Calculated properties

La3Mg2In (Cmmm) by r²SCAN -> shear modulus μ 21.0 GPa, modulus of elasticity 53.2 GPa, Poisson's ratio (μ) 0.27, calculated density 5.12 g cm⁻³, bulk modulus 38.3 GPa, universal elastic anisotropy index 2.9
Pd20La3Ge6 (Fm-3m, No. 225) by r²SCAN -> Ge 4s electron count per atom (filled states) 1.3, EF-referenced center of mass of the occupied Ge 4s partial DOS -9.94 eV, Ge 4p electron count per atom (filled states) 2.8, EF-referenced center of mass of the occupied Ge 4p partial DOS -4.14 eV
Y6SiP2S3 (C2/m, No. 12) by r²SCAN -> Vzz at the P nucleus 0.66 ×10²¹ V/m², electric field gradient asymmetry η at the phosphorus nucleus 0.28
C17H11Cl2CuHgN5 (P-1, No. 2) by r2SCAN+rVV10 -> Cu 3d electron count per atom (filled states) 9.3, occupied Cu 3d band center relative to the valence band maximum -2.15 eV, Hg 5d electron count per atom (filled states) 9.8, occupied Hg 5d band center relative to the valence band maximum -6.24 eV, C 2p electron count per atom (filled states) 2.7, occupied C 2p band center relative to the valence band maximum -5.04 eV
C9H13NO3 (P-1) by r2SCAN+rVV10 -> volume per atom 7.7 Å3/atom
Be2MgPuH8 (P-3, No. 147) by r²SCAN -> average volume of plutonium atoms by Bader partitioning 21.1 Å^3, average volume of magnesium atoms by Bader partitioning 5.8 Å^3, average volume of beryllium atoms by Bader partitioning 2.1 Å^3, average volume of hydrogen atoms by Bader partitioning 10.2 Å^3
W3Sc2Si4 (P21/c, No. 14) by r²SCAN -> nearest-neighbour spacing d(Si–Si) 2.43 Å, distance between the nearest tungsten and silicon atoms 2.50 Å, distance between the nearest scandium and silicon atoms 2.69 Å
TiVMoIr (F-43m) by r²SCAN -> compression modulus 248 GPa
PdZrHf (I4mm, No. 107) by r²SCAN -> Zr quadrupolar coupling magnitude 11.0 MHz, frequency of the uppermost Zr NQR line 3.31 MHz, Vzz at the Pd nucleus -6.56 ×10²¹ V/m², electric field gradient asymmetry η at the palladium nucleus 0.00, Pd quadrupolar coupling magnitude 105 MHz, frequency of the uppermost Pd NQR line 31.4 MHz
Cu3O2F2 (P21/c, No. 14) by r2SCAN+U -> average volume of copper atoms by Bader partitioning 10.1 Å^3, average volume of oxygen atoms by Bader partitioning 11.7 Å^3, average volume of fluorine atoms by Bader partitioning 13.1 Å^3
AlFe2 (I41/amd, No. 141) by r²SCAN -> lightness (L*) 79, a* coordinate in CIELAB color space 3, b* value 5, C*ab 5
cheremnykhite (V2Zn3Pb3TeO14) by r²SCAN -> conduction-band effective mass 0.68 m_e
CsNiS3C3N3 (P21/c, No. 14) by r²SCAN -> net magnetic moment μ 0.00 μB per atom
Rh3SbTe (Pmc21) by r²SCAN -> ⟨q_Bader⟩(Rh) -0.31 e, ⟨q_Bader⟩(Sb) 0.64 e, ⟨q_Bader⟩(Te) 0.29 e
TaMnBa2O6 (C2/c, No. 15) by r2SCAN+U shifted to the HSE06 gap -> RI (long-wavelength limit) 2.18, ε∞ 4.77, refractive index at 589 nm 2.30, birefringence Δn at long wavelengths 0.025, Δn(589 nm) 0.059, direct absorption edge (α = 1 μm⁻¹) 2.77 eV
Na2B2Se7 (C2/c, No. 15) by r²SCAN -> energy spacing of the two uppermost valence bands 0.09 eV
C12H11ClO4S (P-1, No. 2) by r2SCAN+rVV10 -> ΔE_hull 266 meV/atom, cohesive energy 4.88 eV atom⁻¹, calculated density 1.60 g cm⁻³
AgMg4Sc3 (P4/mmm, No. 123) by r²SCAN -> ⟨q_Bader⟩(Sc) 0.85 e, ⟨q_Bader⟩(Mg) -0.10 e, ⟨q_Bader⟩(Ag) -2.15 e
ZnRu3Hf4 (Pmmm, No. 47) by r²SCAN -> reflection dip wavelength λ_dip 400 nm, reflectivity at the dip 46 %
ZrTeS4 (P2/m, No. 10) by r2SCAN+rVV10 -> bulk modulus 26.3 GPa
AlRhPt2 (Fmmm, No. 69) by r²SCAN -> interband imaginary permittivity ε″ at 3 eV 16, interband imaginary permittivity ε″ at 5 eV 6.1
Au3Cu8Hf (R3m, No. 160) by r²SCAN -> optical reflectivity R at 450 nm 60 %, optical reflectivity R at 550 nm 58 %, optical reflectivity R at 633 nm 58 %, optical reflectivity R at 650 nm 59 %
CsRuS2O8 (R-3, No. 148) by r²SCAN -> Vzz at the Cs nucleus 4.57 ×10²¹ V/m², electric field gradient asymmetry η at the cesium nucleus 0.00, Cs quadrupolar coupling magnitude 0.379 MHz, frequency of the uppermost Cs NQR line 0.081 MHz, Vzz at the Ru nucleus 17.6 ×10²¹ V/m², electric field gradient asymmetry η at the ruthenium nucleus 0.00
ZrNiF6 (Fm-3m, No. 225) by r2SCAN+U -> ⟨μ_spin(Ni)⟩ including induced moments 2 Bohr magnetons